Simulation summary

tungstenite (tungsten(IV) sulfide) in P63/mmc, no. 194, Cd-for-W substitution by DD-RSH-CAM → distance from the Cd atom to its nearest neighbour, S (charge 0) 2.58 Å, displacement of the Cd atom from the lattice site (charge 0) 0.12 Å, distance from the Cd atom to its nearest neighbour, S (charge -1) 2.58 Å, displacement of the Cd atom from the lattice site (charge -1) 0.07 Å